Calculated properties

According to EAM (force field), Ni₅Ta (Cmmm) (-0.75% biaxial strain in the (001) plane) has a minimum optical phonon frequency ω_min at the Γ point (imaginary modes negative) of 143.1 cm⁻¹. At the r²SCAN-L level, Co2NiZnN (P4/mmm) shows a density of electronic states g(E) within roughly 0.2 eV on either side of the Fermi level of 0.697 states/eV per atom, a near-EF spin polarization of -49.28 % and a largest on-site spin moment of 1.149 μ_B.